First-principles data

r²SCAN gives a Ga atom (bonded to 5 O; 3.47 Å from the defect) at an O vacancy holding two H (charge +2; as one H on metal and a hydroxyl; the missing O was bonded to 2 In, 1 Ga and 1 Zn; nearest metals Ga at 1.9 Å, Zn at 2.1 Å, In at 2.3 Å, In at 2.5 Å and Zn at 3.3 Å) in amorphous InGaZnO4 (cooled at 3 K/ps) (remark: not checked against measurements; a learned potential made the glass; without the cell's charged background, about 0.2 eV higher per unit of positive charge; with the core hole its sign may differ) a Ga 1s XPS binding energy shift (initial-state approximation) referenced to the mean of all Ga sites in the defect-free film of 0.41 eV and a Ga 1s binding energy shift without final-state effects, relative to the same atom in the absence of the defect of 0.11 eV.